First-principles data

Ba4ZnO2N2 in I4/mmm, #139 | HSE06 | calculated bandgap: 1.33 eV
LiPtIn2 in Fm-3m | r2SCAN | calculated bandgap: 0.00 eV
NaBa3TaO6 in R-3c | HSE06 | calculated bandgap: 4.93 eV
TlBF4 (thallium tetrafluoroborate) in I41/amd, #141 | HSE06 | calculated bandgap: 7.05 eV
KW4P5 in P63/mmc | PBE | calculated bandgap: 0.00 eV
RbCuTe in P63/mmc, #194 | r2SCAN+rVV10 | calculated bandgap: 0.97 eV
BiInP2S6 in P21, #4 | HSE06+D3 | calculated bandgap: 2.01 eV
RbSrCl3 in Pm-3m | r2SCAN | calculated bandgap: 5.37 eV